Simulation summary

TlHBr₂, (100)-cut slab, about 7 Å thick (on the ordered crystal's own axes), with I for the outermost Br by r2SCAN => CBM depth below vacuum 2.99 eV
CdZn₂Se₂Te in P3m1, (112̄0) surface plane, 8.4 Å film by rev-vdW-DF2 => CBM depth below vacuum 3.98 eV
ordered Si₀.₅Ge₀.₂₅Sn₀.₂₅ in Ama2, (100) surface plane, 12.1 Å film, hydrogen-capped by HLE17 => CBM depth below vacuum 4.72 eV
orthorhombic perovskite BaHfS₃, (001) surface plane, 10.4 Å film by SG4 (remark: doubtful: the cells may differ in a second way, such as a distortion that only some of them made, so their differences needn't come from the stated change) => CBM depth below vacuum 4.56 eV
calcium bismuth oxide CaBi₂O₄ in Fdd2, (010) surface plane, 14.9 Å film by PBEsol => CBM depth below vacuum 2.74 eV
TaO₂I in Cmcm, atomically thin sheet, 1 layer by HSE12s => CBM depth below vacuum 4.66 eV
silver thallium oxide AgTlO₂ in R3̄m, (112̄0) surface plane, 8.6 Å film by BLYP => CBM depth below vacuum 5.01 eV
BiRhBr6, neutral Bi vacancy in a sheet, 32-atom cell by r²SCAN+D3(BJ) => CBM depth below vacuum 6.63 eV
cesium yttrium tin chloride CsYSnCl₆ in P312, (112̄0) surface plane, 3.6 Å film by PBEsol => CBM depth below vacuum 3.35 eV
CsLiI2 in Immm, (001) surface, 8.6 Å film by r2SCAN => CBM depth below vacuum 1.72 eV
RbClF in I4/mmm, (110) surface plane, 8.4 Å film by PBEsol => CBM depth below vacuum 3.05 eV
rubidium silver sulfide RbAgS₃, (001)-cut slab, about 10 Å thick (on the ordered crystal's own axes), with Te for the outermost S by PBEsol => CBM depth below vacuum 3.48 eV